crystal, system, theory, remark, result
α-cristobalite SiO2 cut along the (101) plane and hydroxylated to 4.9 Q³ Si–OH groups per nm², "etch step (*O)3Si(NH2) + H2O(g) → (*O)2Si(NH2)(OH) + *OH (H2O breaking the Si-O back bond), 1.63 nm² cell", rev-vdW-DF2//r2SCAN+rVV10, not checked against measurements, adsorption energy before reaction (negative if bound) -0.70 eV
amorphous Ta2O5 with 4.7 OH per nm², "reaction O-Ta(NMe2)4* + H2O → O-Ta(NMe2)3(OH)* + HNMe2 (co-reactant's ligand exchange; following O-H* + Ta(NMe2)5 → O-Ta(NMe2)4* + HNMe2; the grafted Ta is bonded to one O and one OH of the surface), 1.27 nm² cell", rev-vdW-DF2//r2SCAN+rVV10, not checked against measurements; one patch of a glass that a learned potential made, "adsorption energy before reaction (negative if bound) -0.07 eV; reaction energy (from the separated reactants to the separated products) 0.06 eV; reaction energy (from the separated reactants to the separated products, at the best site found) -0.80 eV; reaction energy (from the separated reactants to the adsorbed products, before desorption) -0.75 eV; desorption energy of the gaseous product 0.81 eV"